Computed values

At the PBEsol level, a Re-for-Mo substitution in fergusonite CaMoO$_4$ (substituted fraction x = 1/4) shows a substitutional energy of 2.46 eV.

According to SevenNet-l3i5 (machine-learned potential), Pd substituting for Cu in ScAuCuGa in F-43m (1 in 8) has a substitutional energy of -1.01 eV.

At the AM05 level, a Sb-for-Te substitution (site 2 of 4) in ordered Cd$_{0.625}$Hg$_{0.375}$Se$_{0.25}$Te$_{0.75}$ in #25 (substituted fraction x = 1/12) (remark: doubtful: it includes the strain energy of another functional's geometry) shows a substitutional energy of 1.33 eV.

According to HSE06, a N-for-O substitution in MgZr$_3$O in #221 (substituted fraction x = 1/8) (remark: doubtful: it includes the strain energy of another functional's geometry) has a substitutional energy of 1.22 eV.

At the r²SCAN level, a Cr-for-vanadium substitution (next to 4 Ti and 4 V) in TiV$_2$Ir in #216 (substituted fraction x = 1/16) shows a substitutional energy of 0.28 eV.

According to PET-OMat-S (machine-learned potential), a Sb-for-S substitution (site 4 of 4) in Hg$_2$ZnS$_2$Se in #8 (substituted fraction x = 1/12) has a substitutional energy of 1.63 eV.

At the PBEsol level, Hg substituting for Zn in CaCu8Zn4 in C2/m (1 in 8) shows a substitutional energy of 0.72 eV.

According to r²SCAN, a Pb-for-In substitution in AgInTe$_2$ in #33 (substituted fraction x = 1/8) has a substitutional energy of 1.06 eV.

At the PBEsol level, a Hg-for-Ga substitution (site 3 of 3) in InGa$_5$Sb$_6$ in #115 (substituted fraction x = 1/10) shows a substitutional energy of 0.71 eV.

According to r2SCAN+SOC, a Ga-for-Sn substitution (site 4 of 6) in Pd$_6$NiAu$_2$Sn$_6$ in #156 (substituted fraction x = 1/18) (remark: doubtful: it includes the strain energy of another functional's geometry) has a substitutional energy of -0.45 eV.

At the r2SCAN+SOC level, a Cd-for-Ag substitution (site 2 of 2) in MgAg$_2$SnSe$_4$ in #82 (substituted fraction x = 1/8) (remark: doubtful: it includes the strain energy of another functional's geometry) shows a substitutional energy of -0.22 eV.

At the PBEsol level, a C-for-Si substitution in wurtz-stannite MgCu$_2$SiSe$_4$ (substituted fraction x = 1/4) shows a substitutional energy of 3.79 eV.